First-principles data

gamma-P3N5 in Imm2, #44, Si on the P site (4-fold site), 16.7% Si by DFT (r2SCAN) => lattice constant a 2.637 Å, lattice constant b 12.93 Å, lattice constant c 4.453 Å, mean distance from the doped site to its 4 nearest neighbours 1.686 Å, change in volume per atom 1.928 %
InGaAs2 in P3m1, #156, neutral In antisite on the As site (next to 3 Ga and 1 In), 36-atom cell by PBE+D3 (remark: doubtful) => net spin moment of the cell 0.004 μB
Ga2AlAs2Sb in Cm, #8 by DFT-PBE => lattice constant a 15.49 Å, lattice constant b 4.166 Å, lattice constant c 9.925 Å
LaB6 in Pm-3m, #221 by PBE+D3 (remark: doubtful: it includes the strain energy of another functional's geometry) => energy of formation -0.55 eV/atom; vs experimental value: formation enthalpy -400 kJ/mol (cubic hexaboride)
HfSeS in P3m1, #156, isolated sheet, 1 layer by PBE+D3(BJ) => electron affinity 5.00 eV
SnBiSbSe4 in R3m, #160, isolated sheet, 1 layer by PBE0 => calculated smallest direct gap 1.700 eV
Ti2VC2N in I4mm, #107 by PET-MAD-S 1.6 (machine-learned potential) => shear modulus (Hill average) 164.3 GPa, Young's modulus (Hill average) 404.2 GPa, elastic constant C11 460.4 GPa, elastic constant C12 184.0 GPa, elastic constant C13 108.1 GPa, elastic constant C33 525.6 GPa
Ga2TeS, isolated sheet by PBE+D3 (remark: doubtful) => electron affinity 3.92 eV
InGaAsSb in R3m, #160, Sn on the Sb site, 1 in 7 by DFT-PBE => lattice constant a 4.355 Å, lattice constant c 21.89 Å, mean distance from the doped site to its 4 nearest neighbours 2.737 Å, change in volume per atom -0.289 %
ZrNi5 in F-43m, #216, Co on the Ni site (16-fold site), 1 in 20 by DFT (r2SCAN) (remark: doubtful: it includes the strain energy of another functional's geometry) => substitution energy -0.12 eV
Ni4AuCuSn2 in R-3m, #166, Cd on the Sn site, 1 in 8 by DFT-PBEsol => substitution energy 0.70 eV
In2AlPSb2 in Imm2 by DFT-PBEsol (remark: doubtful: the gap is so narrow that the bands may be crossed or inverted) => calculated smallest direct gap 0.125 eV
Si2GeSn in R3m, #160, As on the Sn site, 1 in 7 by AM05 (remark: doubtful: it includes the strain energy of another functional's geometry) => substitution energy -0.02 eV
SiSn in P3m1, Al substituting for Si (site 2 of 3), 8.33% Al by DFT (r2SCAN) => lattice constant a 4.258 Å, lattice constant c 10.46 Å, mean distance from the doped site to its 4 nearest neighbours 2.638 Å, change in volume per atom 0.773 %
IrCo2Ag in Pmmm, #47, (110) face, 4.3 Å film by DFT-PBEsol => mean distance to the nearest neighbour 2.488 Å, distance between the film's outermost nuclei 2.466 Å, shortest distance between two atoms 2.402 Å
TaNbMo2C2 in P3m1, #156 by DFT-PBEsol => density of states within about 0.4 eV of the Fermi level 0.406 states/eV per atom